{"compound": "gaseous SbOBr3", "system": "name: tribromooxoantimony", "method": "binary-encounter-Bethe (BEB) theory on Hartree-Fock orbitals with an ωB97M-V threshold", "remark": "not checked against measurements", "electron-impact ionization rate coefficient (Maxwellian electrons, kT = 2 eV) [m³/s]": 3.3e-16, "electron-impact ionization rate coefficient (Maxwellian electrons, kT = 3 eV) [m³/s]": 3.1e-15, "electron-impact ionization rate coefficient (Maxwellian electrons, kT = 5 eV) [m³/s]": 2.1e-14}